Computed values

The (010) surface of Ru2Co2NiAl5 (Amm2) (8.1 Å film) was studied in PBEsol, where its D(E) averaged from about 0.2 eV below to about 0.2 eV above EF equals 0.775 states/eV per atom, its DOS spin polarization near EF equals -6.18 % and its max. atomic spin moment ms equals 0.445 Bohr magnetons.
Within HSE06+D3(BJ), As substituting for Se (As(Se)) (site 7 of 8) in Mo3 Se8 Ta1 (Pm, monoclinic) (6.25% As-doped) (remark: doubtful: the average over energy may be far from the value at the Fermi level itself, and can even change the other way) is found to have a D(E) averaged from about 0.4 eV below to about 0.4 eV above EF of 0.225 states/eV per atom.
The neutral Au self-interstitial (Au(i)) in Ag4 Au5 Zn4 (P-1, triclinic) (vs. pure elements, 26 atoms/cell) was studied in PET-OMat-S (machine-learned potential) (remark: doubtful: the cell, or its vacuum, may be too small for this result), where its defect formation energy equals 1.06 eV.
Mg8Hf3ZrPb4 (I4/mmm) was studied in HSE06, where its formation energy from the elements equals -0.07 eV per atom.
Within LDA, a neutral S vacancy in In2S (R-3m) (24-atom cell) is found to have a D(E) averaged from about 0.4 eV below to about 0.4 eV above EF of 0.367 states/eV per atom.
Within r2SCAN, Al1 Ca2 Ga3 Mg10 (C2, monoclinic) is found to have a calculated E_gap of 0.00 eV.
A neutral Sc-on-Pt antisite defect (Sc(Pt)) (11-fold site) in P1 Pt5 Sc1 (P4/mmm, tetragonal) (vs. pure elements, 28 atoms/cell) was studied in HSE06 (remark: doubtful: it includes the strain energy of another functional's geometry), where its defect formation energy equals -0.25 eV.
As4 Be1 Cd1 Pb1 Sn1 (I-4, tetragonal) was studied in PBEsol, where its formation energy from the elements equals -0.04 eV per atom.
A slab model of the (010) surface of O4 Si1 Ti1 (slab thickness of about 9 Å, indexed in the ordered cell, O atoms nearest the surface replaced with Se) was studied in PBEsol, where its ⟨dNN⟩ equals 1.839 angstrom, its thickness d from the bottommost to the topmost atom equals 10.02 angstrom and its nearest-neighbour distance from a substitution site to the rest of the slab equals 2.257 angstrom.
Within HSE06, C substituting for N (C(N)) (next to 4 Ti and 2 Zr) in Hf1 N6 Ti3 Zr2 (P2/m, monoclinic) (1 of 12 replaced) is found to have a substitutional energy of 1.13 eV.
Within PBEsol, the Cs1 I3 Ni1(10-10) surface (P63/mmc, hexagonal) (t_film = 20.5 Å) (remark: not the ground state) is found to have an ionization potential of 4.16 eV.
Within optB86b-vdW, the Sc2 Te3(11-20) surface (R-3, rhombohedral) (t_film = 14.1 Å) is found to have an electron affinity of 5.00 eV.
Ag3 Au2 (R-3m, rhombohedral) was studied in HSE06, where its calculated E_gap equals 0.00 eV.
Within r2SCAN, a neutral Al-on-In antisite (site 4 of 4) in In5Al3As8 (P222) (32-atom cell, from the pure elements) is found to have a defect formation energy of -0.37 eV.
Within r2SCAN+D3(BJ)-ATM, As3 In1 Pd4 Sr2 (C222, orthorhombic) is found to have a D(E) averaged from about 0.4 eV below to about 0.4 eV above EF of 0.508 states/eV per atom.
Within HSE06, Nb substituting for Ta (Nb(Ta)) in C3 Ta2 V2 (P-1, triclinic) (1 of 10 replaced) is found to have a D(E) averaged from about 0.4 eV below to about 0.4 eV above EF of 0.364 states/eV per atom.